| Compound | Theory | λ⟨ω²⟩ (r2SCAN, with any SOC correction) [meV²] | Logarithmic average phonon frequency ω_log in r2SCAN, including any spin-orbit correction [meV] |
|---|---|---|---|
| CsCl-type OsAl | Eliashberg theory (on r2SCAN's linear response, with PBEsol's spin-orbit correction) | 181 | 15.3 |